Simulation summary

KO6Pb2Sc in No. 38, at 10 GPa by PBE -> density of states within about 0.2 eV of the Fermi level 0.030 states/eV per atom